Computed values

Crystal	Space group	Case	Functional	Remark	Substitutional energy [eV]
thallium aluminum fluoride (TlAlF4)	I4/mcm, tetragonal	silicon substituting for aluminum (SiAl), 1 in 4	DFT-LDA	doubtful: it includes the strain energy of another functional's geometry	3.57